formula, space group, system, experiment, theory, result
WNbO4, P-421m, -, -, PBE, density ρ 8.085 g/cc; mean nearest-neighbour (NN) spacing 2.009 Å; a-axis lattice constant 4.957 Å; cell length c 5.696 Å; mean W-site bond distance (CN = 6) 2.011 Å
CoAgAl2, P4/mmm, -, -, PBEsol, density ρ 6.731 g/cc; mean nearest-neighbour (NN) spacing 2.540 Å; a-axis lattice constant 2.854 Å; cell length c 6.686 Å; mean Ag-site bond distance (CN = 14) 2.898 Å
rock salt zirconium monocarbide, -, -, "density 6.66 g/cm³ (face-centred cubic, theoretical density), a = 4.689 Å (NaCl type)", PBEsol, density ρ 6.726 g/cc; mean nearest-neighbour (NN) spacing 2.336 Å; a-axis lattice constant 4.672 Å; mean Zr-site bond distance (CN = 6) 2.336 Å
BaSrHfZrO6, Pmmm, -, -, PBEsol, density ρ 6.893 g/cc; mean nearest-neighbour (NN) spacing 2.236 Å; a-axis lattice constant 4.142 Å; unit cell dimension b 5.860 Å; cell length c 5.863 Å; mean Sr-site bond distance (CN = 12) 2.918 Å
NbMoN2, Pmma, -, -, PBE, density ρ 8.604 g/cc; mean nearest-neighbour (NN) spacing 2.202 Å
CrAu4, I4/m, opposite spins on successive (001) layers, -, PBE, density ρ 16.09 g/cc; mean nearest-neighbour (NN) spacing 2.875 Å
Mn3Zn2In, P4/mmm, -, -, PBE, density ρ 7.644 g/cc; mean nearest-neighbour (NN) spacing 2.674 Å; a-axis lattice constant 2.888 Å; cell length c 10.69 Å; mean In-site bond distance (CN = 12) 2.872 Å
Y4GaN5, R-3m, -, -, PBE, density ρ 5.975 g/cc; mean nearest-neighbour (NN) spacing 2.383 Å; a-axis lattice constant 3.417 Å; cell length c 40.84 Å; mean Y-site bond distance (CN = 6) 2.425 Å